Calculated properties

| Formula | Symmetry | System | Method | Remark | Result |
|---|---|---|---|---|---|
| single-layer SnS2 stacked on single-layer GaSe in the parallel AbbA CaB arrangement | - | sites lettered from the bottom, anions in capitals, strained to a common lattice | DFT (LDA) | not checked against measurements | VBM energy with the top-side vacuum level set to zero -6.000 eV; CBM vs. vacuum (top surface) -5.520 eV |
| dissociation of gaseous GeI into Ge and I atoms | - | - | B2GP-PLYP-D3(BJ)//ωB97X-D3(BJ) | not checked against measurements; an atom's spin-orbit lowering may be too small | bond dissociation energy (BDE) at 0 K 2.92 eV |
| the third transition state in the aqueous cleavage of the Zr-O bond of Zr(OH)2F-OZr(OH)3 (a cluster model of ZrO2) by H2O2 (keeping its O-O bond) | - | 3 further explicit waters, etchant at 1 mol/L, a path on which the metal first binds the new group; at this point: Zr-O breaks | B3LYP-D4/C-PCM | - | zirconium–oxygen separation along the bond to the leaving group 3.448 Å; modulus of the imaginary frequency ω_i 63 cm^-1 |
| a-In–Ga–Zn–O with cation ratio In:Ga:Zn = 5:1:6 | - | O atom (bonded to 4 Zn at 1.95 to 2.08 Å), defect-free, quenched sample 4 | HSE06 on r2SCAN geometries | such values missed their lab check; a learned potential made the glass | ¹⁷O NMR quadrupolar coupling parameter C_Q -2.93 MHz |
| the gas-phase dissociative ionization e⁻ + TeO(OH)2 → TeO(OH) + OH⁺ + 2 e⁻ | - | - | B2GP-PLYP-D3(BJ)//ωB97X-D3(BJ) | not checked against measurements | thermodynamic threshold (T = 0 K) 16.07 eV |
| an isolated pair of neutral Cr and Sb atoms | - | lowest electronic state found, positive if the Sb end is positive | scalar-relativistic r2SCAN | - | dipole moment μ at an interatomic distance of 0.3 Å 1.45 D; dipole moment μ at an interatomic distance of 0.35 Å 2.01 D; dipole moment μ at an interatomic distance of 0.4 Å 0.19 D; dipole moment μ at an interatomic distance of 0.45 Å -0.41 D; dipole moment μ at an interatomic distance of 0.5 Å -0.57 D; dipole moment μ at an interatomic distance of 0.6 Å 0.18 D |
| Rh | Fm-3m | under a constant hydrostatic pressure of 8 GPa, in tension along [111], other stresses relaxed, stress and strain counted from the hydrostatic state | DFT-r2SCAN | run without spin, though a magnetic state lies lower at the highest stress; past the first instability in r2SCAN | d(Rh–Rh) (most elongated Rh–Rh bond, tensile strain ε = 25%) 3.098 Å; d(Rh–Rh) (most elongated Rh–Rh bond, tensile strain ε = 27.5%) 3.144 Å |
| O vacancy in the vicinity of the a-SiO2/a-La2O3 interface | - | 0.3 Å into the amorphous SiO2 from interface 1, total charge +1, reaction: H in the O vacancy → the vacancy + H on a nearby anion | DFT-r2SCAN | one path at one site in one model; not checked against measurements | E_a (forward) 1.90 eV; energy of the transition state relative to the final state 0.07 eV; energy of reaction (final minus initial state) 1.83 eV |
| MgO(100), initially unterminated, after 2.8 O/nm² were exchanged for 2 Br each | - | 1.41 nm² cell | r2SCAN+rVV10 | a rebuilt layer, which a real surface needn't reach | mean Bader charge per added bromine atom bonded to 2 Mg -0.85 e; average Br-Mg distance for added Br with 2 bonded Mg neighbors 2.627 Å |
| LaO + Cl⁻ channel of DEA to gaseous LaOCl | - | - | ωB97M-V//ωB97X-D3(BJ) | not checked against measurements | thermodynamic threshold (T = 0 K) 1.42 eV |
| the reaction NH* → H* + N* on Sc/Si-terminated ScSi(010) (axes c < a < b) | - | - | optB88-vdW//rev-vdW-DF2 | the same calculation in rev-vdW-DF2 missed its lab check; the program warned about an electronic state | forward activation barrier from the adsorbed reactant 1.29 eV |
| Ni(acac)2 adsorbed on Al/Ni-terminated NiAl(110) precovered with 21.9 Ni per nm² | - | 1.64 nm² cell, acac: acetylacetonate | rev-vdW-DF2 | the program warned about an electronic state | minimum Ni-Ni bond length between adsorbate and surface 2.73 Å; smallest bond length between C of the adsorbate and Ni of the surface 2.05 Å; smallest bond length between O of the adsorbate and Ni of the surface 1.97 Å; r_max(C–C), adsorbate-internal bonds 1.51 Å; Ni–O bond length in the adsorbate 1.86 Å; max. C-O bond length (adsorbate) 1.36 Å |